Compound, Case, Theory, Remark, Mo-Mo bond length (min) [Å], Largest bonded Mo–Mo distance [Å], Bond distance r(Mo–Mo) to the adsorbate [Å], d(Mo–Cl_ads) [Å]
bare Mo(110) slab, "surface Mo atom (bonded to 10 Mo, and to Mo and Cl of the adsorbate; level with the adsorbate-free surface's top heavy atom; one of 3 alike) beside the adsorbed product of the step MoCl5 → MoCl4* + Cl*, coverage 0.89 per nm²", r²SCAN+rVV10, the product may have lower forms, 2.65, 3.18, 2.46, 2.52